First-principles data

Task: estimate the r²SCAN result for SrCaGe4 in F-43m.
Answer: electron band mass 0.12 mₑ

Task: estimate the r²SCAN result for PuTl2RbF6 in P2_1/c.
Answer: electron band mass 1.30 mₑ